formula	symmetry	system	method	remark	result	experimental value
Hf₁₀MoWCu₄	Cmmm, no. 65	-	LDA	-	density of states within about 0.4 eV of the Fermi level 0.988 states/eV per atom	-
NiAg2Zn5	I4/mmm	-	r2SCAN	-	density of states within about 0.4 eV of the Fermi level 0.263 states/eV per atom	-
V₆IrNi	Pm-3, no. 200	manganese incorporated on the iridium sublattice, 1 out of 4	HSE06	-	density of states within about 0.4 eV of the Fermi level 0.631 states/eV per atom	-
ZrReSe₄	P-1, no. 2	neutral zirconium-on-rhenium antisite, periodic cell with 36 atoms	r2SCAN	-	density of states within about 0.4 eV of the Fermi level 0.365 states/eV per atom	-
Hf₃Au₂CuAl₃	P31m, no. 157	neutral aluminum-on-hafnium antisite, periodic cell with 27 atoms	HSE06	-	density of states within about 0.4 eV of the Fermi level 0.291 states/eV per atom	-
Nb₂VW	P4/mmm, no. 123	zirconium incorporated on the vanadium sublattice, 1 out of 8	AM05	not the ground state; doubtful	density of states within about 0.4 eV of the Fermi level 1.230 states/eV per atom	-
NbO	Pm-3m, no. 221	barium incorporated on the niobium sublattice, 1 out of 12	HSE06	-	density of states within about 0.4 eV of the Fermi level 0.223 states/eV per atom	-
Fe₂IrZn	Cmmm, no. 65	neutral iridium-on-zinc antisite, periodic cell with 32 atoms	BEEF-vdW	-	density of states within about 0.4 eV of the Fermi level 0.881 states/eV per atom; spin polarisation near the Fermi level -17.38 %; net spin moment of the cell 40.58 μB; largest spin moment on one atom 2.423 μB	-
YRh₄Ga₆	P-6m2, no. 187	platinum incorporated on the rhodium sublattice (9-fold site), 1 out of 12	r2SCAN+SOC	-	density of states within about 0.4 eV of the Fermi level 0.363 states/eV per atom	-
UPS	P4/nmm, no. 129	-	PBEsol	-	density of states within about 0.4 eV of the Fermi level 1.577 states/eV per atom; spin polarisation near the Fermi level 59.15 %; largest spin moment on one atom 1.618 μB	ordered moment = 1.6 μB (ZrSiS type, for U)
HfNi₂As₂	P-3m1, no. 164	-	PBEsol	-	density of states within about 0.4 eV of the Fermi level 0.602 states/eV per atom	-
Pt₂Cu₄Al₉	R3, no. 146	neutral aluminum vacancy defect (site 4 of 5), periodic cell with 30 atoms	HSE06	-	density of states within about 0.4 eV of the Fermi level 0.169 states/eV per atom	-
LiO₈	P-1, no. 2	potassium incorporated on the lithium sublattice, 1 out of 4	rVV10	doubtful: the average over energy may be far from the value at the Fermi level itself, and can even change the other way	density of states within about 0.4 eV of the Fermi level 0.336 states/eV per atom	-
Cr5Te4Se4	C2/m	-	r2SCAN	-	density of states within about 0.4 eV of the Fermi level 0.320 states/eV per atom; spin polarisation near the Fermi level 66.06 %; largest spin moment on one atom 3.190 μB	-
Ti₄Co₃IrRh₄	P2/c, no. 13	-	PBEsol	-	density of states within about 0.4 eV of the Fermi level 0.857 states/eV per atom; energy of mixing from TiIrRh and TiCoRh in the P2/c structure -5.927 meV/atom	-
A15 Zr₃Au	Pm-3n, no. 223	neutral gold vacancy defect, periodic cell with 32 atoms	r2SCAN	-	density of states within about 0.4 eV of the Fermi level 0.998 states/eV per atom	-